Crystal & Symmetry & Functional & Density of states N(E) averaged over approximately E$_{F}$ ± 0.2 eV [states/eV per atom] \\
\hline
Sc$_{4}$Ir$_{2}$Zn & #166 & PBEsol & 0.706 \\